We ran RPBE on C diffusion along the Σ3(111)[1$\bar{1}$0] symmetric tilt GB in fcc Cu (remark: the same calculation in r2SCAN missed its lab check) and found that its energy of substitutional C above the most favourable C configuration there is 0.96 eV and its energy difference between interstitial C and the most stable state of C there is 0.00 eV.